lanthanum manganese fluoride (LaMnF₆) (space group C2/c, #15) by HSE06 hybrid DFT → calculated smallest direct band-gap energy E_g,dir 4.53 eV, ρ 4.27 g/cm³